We ran r2SCAN on V_OH defect (one H inside an O vacancy) in amorphous InGaZnO$_4$ (Fermi level at the conduction band minimum, against ½O2 and ½H2) (remark: a learned potential made the glass; not checked against measurements) and found that its standard deviation of the defect formation energy across sites (q = +1) is 0.33 eV.

When interstitial F in amorphous In-Ga-O with an In/Ga atomic ratio of 3/1 (Fermi level at the conduction band minimum, against ½F2) is calculated with HSE06 (remark: a learned potential made the glass; not checked against measurements), the standard deviation of the defect formation energy across sites (q = -1) is 0.22 eV.

We ran DD-PBE0 on O-vacancy defect in an a-Ga-Zn-O film composition of Ga:Zn = 1:1 (atomic) (Fermi level at the conduction band minimum, against ½O2) (remark: a learned potential made the glass; not checked against measurements) and found that its standard deviation of the defect formation energy across sites (q = +2) is 0.91 eV and its standard deviation of the defect formation energy across sites (q = 0) is 0.36 eV.

When an O vacancy holding one H in amorphous In-Ga-Zn oxide (In:Ga:Zn = 3:2:1) (Fermi level at the conduction band minimum, against ½O2 and ½H2) is calculated with HISS (remark: a learned potential made the glass; not checked against measurements; some of its traps are shallow in r2SCAN, and may ionise in a larger cell), the standard deviation of the defect formation energy across sites (q = -1) is 0.49 eV.

When H interstitial in amorphous Ga$_2$O$_3$ (Fermi level at the conduction band minimum, against ½H2) is calculated with r2SCAN (remark: a learned potential made the glass; not checked against measurements), the standard deviation of the defect formation energy across sites (q = +1) is 0.18 eV, the standard deviation of the defect formation energy across sites (q = -1) is 0.35 eV and the standard deviation of the formation energy over sites in charge state -1 (only hydride configurations counted for charge -1) is 0.36 eV.

We ran HSE06 (relaxed in HSE06) on Cl interstitial in amorphous In-Ga-Zn-O (In:Ga:Zn = 2:3:1) (Fermi level at the conduction band minimum, against ½Cl2) (remark: a learned potential made the glass; not checked against measurements) and found that its standard deviation of the defect formation energy across sites (q = -1) is 0.47 eV.

When interstitial Cl in amorphous In-Ga-O with an In/Ga atomic ratio of 2/1 (Fermi level at the conduction band minimum, against ½Cl2) is calculated with DD-PBE0 (remark: a learned potential made the glass; not checked against measurements), the standard deviation of the defect formation energy across sites (q = -1) is 0.29 eV.

We ran HISS on single hydrogen atom at an oxygen vacancy site in amorphous In-Ga-Zn oxide, cation ratio In:Ga:Zn = 4:2:3 (Fermi level at the conduction band minimum, against ½O2 and ½H2) (remark: a learned potential made the glass; not checked against measurements) and found that its standard deviation of the defect formation energy across sites (q = +1) is 0.33 eV.

When interstitial O in amorphous In-Ga-Zn oxide (In:Ga:Zn = 2:1:3) (Fermi level at the conduction band minimum, against ½O2) is calculated with HSE06 (relaxed in HSE06) (remark: a learned potential made the glass; not checked against measurements, and a related check on crystals missed), the standard deviation of the defect formation energy across sites (q = 0) is 0.25 eV, the standard deviation of the defect formation energy across sites (q = -1) is 0.33 eV and the standard deviation of the defect formation energy across sites (q = -2) is 0.44 eV.

When an O vacancy holding two H in amorphous In-Zn oxide (In:Zn = 2:1) (Fermi level at the conduction band minimum, against ½O2 and ½H2) is calculated with DD-PBE0 (remark: a learned potential made the glass; not checked against measurements), the standard deviation of the defect formation energy across sites (q = +2) is 0.34 eV and the standard deviation of the defect formation energy across sites (q = 0) is 0.31 eV.

When substitutional Cl at the O site in a-InGaZnO with In:Ga:Zn = 5:1:3 (Fermi level at the conduction band minimum, against ½Cl2 and ½O2) is calculated with HISS (remark: a learned potential made the glass; not checked against measurements; some sites trap no further electrons), the standard deviation of the defect formation energy across sites (q = +1) is 0.88 eV.

When substitutional Cl at the O site in a-InGaZnO with In:Ga:Zn = 1:1:4 (Fermi level at the conduction band minimum, against ½Cl2 and ½O2) is calculated with r2SCAN (remark: a learned potential made the glass; not checked against measurements), the standard deviation of the defect formation energy across sites (q = +1) is 0.65 eV.